Computed values

HfO2 [Pca21], Ag migration by the interstitial mechanism, polar orthorhombic, charge 0, unpaired electrons: 1 by r2SCAN -> migration energy along [0 0 1] 1.24 eV, upper bound on the migration barrier in the (0 1 0) plane 1.59 eV, upper-bound migration barrier for 3D percolation 2.00 eV
PtOF2 [Pca2_1], interstitial platinum by r2SCAN+rVV10 with HSE06 band edges (remark: further charges may be stable) -> number of unpaired electrons in the +3 charge state 1, number of unpaired electrons in the +2 charge state 0.00